Calculated properties

Q: What does PBE+D3(BJ) give for a 2D slab of BiSSbTe2?
A: The ionization energy is 5.2 eV.

Task: estimate the DFT (PBEsol) result for a (010) slab of ferroelectric NNaO2 (slab thickness = 8.1 Å).
Answer: ionization energy 6.2 eV